First-principles data

Q: What does HSE06+BSE give for GeSiN2O (space group Cm)?
A: The binding energy Eb of the lowest-energy direct exciton is 0.523 eV, the optical gap (lowest bright exciton) is 5.065 eV and the n_BSE(589 nm) is 1.996.

Task: estimate the HSE06+BSE result for fluorite-type SrF₂.
Answer: binding energy Eb of the lowest-energy direct exciton 1.359 eV, optical gap (lowest bright exciton) 7.814 eV and n_BSE(589 nm) 1.565
Measurements on it find a refractive index of 1.5 (at 200 nm).

Q: What does G0W0+BSE give for Cs₂TlGaCl₆ (cesium thallium gallium chloride) (space group Fm-3m, #225)?
A: The binding energy Eb of the lowest-energy direct exciton is 0.816 eV, the optical gap (lowest bright exciton) is 4.545 eV and the n_BSE(589 nm) is 1.879.

Task: estimate the HSE06+BSE result for GaSc₄N₅ (gallium scandium nitride) (space group Imm2, #44).
Answer: binding energy Eb of the lowest-energy direct exciton 0.353 eV and n_BSE(589 nm) 2.572